DFT results

With r2SCAN on HSE06 geometries, we obtain for Ba replacing Hf neighboring W replacing Hf (Ba_Hf–W_Hf) in monoclinic HfO2 in No. 14 (charge -1, spin 1/2, about C1 symmetry, nucleus: Ba with 8 O at 2.36 to 3.36 Å, part of the defect, 3.69 Å from the atom with the most spin) (remark: the isotropic part lacks core polarization) an isotropic ¹³⁷Ba hyperfine coupling a of -3.12 MHz and an anisotropic ¹³⁷Ba hyperfine parameter b (A∥ = a + 2b) of -0.89 MHz.